* 4H-silicon carbide (P6₃mc), Mg_Si-Hᵢ complex, on the quasi-cubic site of Si, net spin 2 μB at charge +1 and 1 μB at charge 0, in a metastable form at charge +1: DD-r2SCAN E(+1/0) - E_VBM 0.36 eV, E_CBM - E(+1/0) 3.14 eV
* a-InGaZnO (In:Ga:Zn = 2:1:3), O atom (bonded to 2 In and 2 Zn; 2.52 Å from the defect) at an O vacancy holding two H (charge 0; as two H on metals; the missing O was bonded to 3 In and 1 Zn; nearest metals In at 2.0 Å, Zn at 2.3 Å, In at 2.5 Å, In at 2.5 Å and Zn at 2.6 Å): HSE06 on r2SCAN geometries (remark: such values missed their lab check; a learned potential made the glass) ¹⁷O quadrupolar coupling constant C_Q -2.18 MHz